orthorhombic Cu3Ge, with lattice parameters ordered a < b by HSE06 (remark: not checked against measurements) → ballistic conductance per unit area across the (111) plane 0.795 ×10¹⁵ S/m², average Sharvin conductance per unit area over all plane orientations 0.788 ×10¹⁵ S/m²
tetragonal GaIr5Mg2B2 (P4/mbm, No. 127), crystal structure from r2SCAN by PBEsol → ballistic conductance per unit area across the (001) plane 0.585 ×10¹⁵ S/m², ballistic conductance per unit area across the (100) plane 0.385 ×10¹⁵ S/m², ballistic conductance per unit area across the (110) plane 0.355 ×10¹⁵ S/m², ballistic conductance per unit area across the (101) plane 0.574 ×10¹⁵ S/m², ballistic conductance per unit area across the (111) plane 0.565 ×10¹⁵ S/m²
orthorhombic TlLi2 (Cmcm, No. 63), after r2SCAN structural relaxation, unit cell with a < c < b by r²SCAN+SOC → ballistic conductance per unit area across the (001) plane 0.526 ×10¹⁵ S/m², ballistic conductance per unit area across the (100) plane 0.443 ×10¹⁵ S/m², ballistic conductance per unit area across the (010) plane 0.296 ×10¹⁵ S/m², ballistic conductance per unit area across the (110) plane 0.434 ×10¹⁵ S/m², ballistic conductance per unit area across the (101) plane 0.478 ×10¹⁵ S/m², ballistic conductance per unit area across the (011) plane 0.496 ×10¹⁵ S/m²
orthorhombic GaPtLa (Pnma, No. 62), DFT-r2SCAN optimised structure, b0 < a0 < c0 by LAK → ballistic conductance per unit area across the (001) plane 0.291 ×10¹⁵ S/m², ballistic conductance per unit area across the (100) plane 0.308 ×10¹⁵ S/m², ballistic conductance per unit area across the (010) plane 0.336 ×10¹⁵ S/m², ballistic conductance per unit area across the (110) plane 0.346 ×10¹⁵ S/m², ballistic conductance per unit area across the (101) plane 0.306 ×10¹⁵ S/m², ballistic conductance per unit area across the (011) plane 0.333 ×10¹⁵ S/m²
hexagonal GaPtZr (P-62m, No. 189), crystal structure from r2SCAN by r²SCAN → ballistic conductance per unit area across the (0001) plane 0.528 ×10¹⁵ S/m², ballistic conductance per unit area across the (10-10) plane 0.0658 ×10¹⁵ S/m², ballistic conductance per unit area across the (11-20) plane 0.0653 ×10¹⁵ S/m², ballistic conductance per unit area across the (10-11) plane 0.456 ×10¹⁵ S/m²
LaCuPb (P63/mmc), r2SCAN structure by LAK → ballistic conductance per unit area across the (0001) plane 0.0846 ×10¹⁵ S/m², ballistic conductance per unit area across the (10-10) plane 0.132 ×10¹⁵ S/m², ballistic conductance per unit area across the (11-20) plane 0.135 ×10¹⁵ S/m², ballistic conductance per unit area across the (10-11) plane 0.129 ×10¹⁵ S/m²
orthorhombic VHfP (Pnma, No. 62), DFT-r2SCAN optimised structure, b0 < a0 < c0 by PBEsol → ballistic conductance per unit area across the (001) plane 0.394 ×10¹⁵ S/m², ballistic conductance per unit area across the (100) plane 0.416 ×10¹⁵ S/m², ballistic conductance per unit area across the (010) plane 0.348 ×10¹⁵ S/m², ballistic conductance per unit area across the (110) plane 0.361 ×10¹⁵ S/m², ballistic conductance per unit area across the (101) plane 0.405 ×10¹⁵ S/m², ballistic conductance per unit area across the (011) plane 0.350 ×10¹⁵ S/m²
orthorhombic In2RhBa (Cmcm, No. 63), after r2SCAN structural relaxation, unit cell with a < c < b by r²SCAN+SOC → ballistic conductance per unit area across the (111) plane 0.392 ×10¹⁵ S/m²